| Formula | Space group | Theory | E<sub>g</sub> (DFT, ZrBeSi-type) [eV] |
|---|---|---|---|
| ZrAgIn | F-43m | the relaxation of a second structure type (r2SCAN) | 0.00 |